We ran r2SCAN on MgV2O6 (space group C2/m) (-1.6% biaxial strain in the (010) plane) and found that its calculated minimum direct energy gap is 3.102 eV. We ran HSE06 on intermetallic TaVMoRu (space group F4̄3m, #216) and found that its frequency of the lowest Γ-point optical mode (negative values denote imaginary frequencies) is 185.6 cm⁻¹. We ran PBEsol on Nb4Rh4SbP3 (space group P-43m) and found that its frequency of the lowest Γ-point optical mode (negative values denote imaginary frequencies) is 65.84 cm⁻¹. We ran r2SCAN on chalcopyrite AgAlSe₂ (space group I4̄2d, #122) (at 0.5 GPa) and found that its static k value is 8.